At the r2SCAN-L level, BiGaO3 (space group Cm) shows an electron band mass of 0.39 m_e.

According to r2SCAN+D3(BJ)-ATM, GaCuC4P3N (space group #160) (remark: doubtful) has an electron band mass of 1.20 m_e.

According to r2SCAN+D3(BJ), Cs2NaInBr5Cl (space group I4mm) has an electron band mass of 0.36 m_e.

According to WC, AgHI2 (space group #140) has an electron band mass of 0.13 m_e.